Computed values

Compound	Case	Theory	Remark	Oxygen K-edge photoabsorption cross section at peak 1 of 3 [Mb]	σ_abs at O K-edge peak 2 of 3 [Mb]	O K-edge XANES peak cross-section (peak 3 of 3) [Mb]
amorphous InGaZnO4 (cooled at 270 K/ps)	O atom (neighbours Ga at 1.83 Å (which has 4 O), Ga at 1.93 Å (5 O), Ga at 2.08 Å (5 O)), defect-free, quenched sample 5, 1 eV broadening, energy scale calibrated to ZnO's measured peak	LAK with a full core hole on r²SCAN geometries	not checked against measurements; a learned potential made the glass	0.93	0.99	0.76
amorphous indium gallium oxide with an atomic In:Ga ratio of 1:1	O atom (neighbours Ga at 2.00 Å (which has 4 O), In at 2.15 Å (5 O), In at 2.24 Å (6 O), In at 2.39 Å (6 O); 2.19 Å from the defect) at an O vacancy (charge +2; the missing O was bonded to 1 In and 3 Ga; nearest metals Ga at 2.2 Å, Ga at 2.3 Å, Ga at 2.3 Å, In at 2.7 Å and Ga at 3.0 Å), broadening width 1 eV, energies corrected to reproduce the experimental peak in ZnO	r²SCAN with half a core hole	not checked against measurements; a learned potential made the glass	1.62	0.57	0.90
amorphous In-Ga-Zn oxide (In:Ga:Zn = 10:1:1)	O atom (neighbours Ga at 1.91 Å (which has 5 O), In at 2.07 Å (5 O), In at 2.25 Å (6 O)), defect-free, quenched sample 6, 1 eV broadening, energy scale calibrated to ZnO's measured peak	r²SCAN with a full core hole	not checked against measurements; a learned potential made the glass	1.06	0.71	0.53